Simulation summary

[r²SCAN+rVV10] C15H9BrN2O (space group P-1): density of states effective mass for electrons = 6.3 m0, conduction-band effective DOS at room temperature = 3.9e+20 cm⁻³, energy separation between the two lowest conduction bands = 0.09 eV, hole eff. mass = 6.6 m0, hole density-of-states effective mass = 9.0 m0, effective DOS Nv (T = 300 K) = 6.8e+20 cm⁻³
[r²SCAN+rVV10] tetragonal Ba2IClF2 (space group P4mm, tetragonal): density of states effective mass for electrons = 0.56 m0, conduction-band effective DOS at room temperature = 1.1e+19 cm⁻³, energy separation between the two lowest conduction bands = 0.71 eV, hole eff. mass = 2.0 m0, hole density-of-states effective mass = 5.1 m0, effective DOS Nv (T = 300 K) = 2.9e+20 cm⁻³